First-principles data

Compound	System	Method	Remark	Result
amorphous WO3 with 4.1 OH per nm² (a model of tungsten's native oxide)	reaction [C4H9O3P]H* + MoCl5 → [C4H9O3P]MoCl4* + HCl at a full inhibitor layer of butylphosphonic acid (bound by BuPO3H2 + OH* → PC4H10O3* + H2O; 1.4 per nm²), less one molecule per cell,, 1.46 nm² cell	rev-vdW-DF2//r²SCAN+rVV10	not checked against measurements; from a constrained structure, not a true saddle; one patch of a glass that a learned potential made; the true top may be higher	ETS relative to the separated reactants -0.22 eV; ΔE‡ (from the adsorbed state) 0.57 eV
glassy InGaZnO4	O atom (bonded to 2 In, 1 Ga and 1 Zn; 2.73 Å from the defect) at interstitial H (charge -1; as H on metal; nearest metals Zn at 1.7 Å, In at 1.8 Å, Zn at 2.8 Å, In at 2.8 Å and Ga at 2.9 Å)	LAK on r²SCAN geometries	such values missed their lab check; a learned potential made the glass; usually not the lowest form at this charge	¹⁷O quadrupolar coupling constant C_Q -1.68 MHz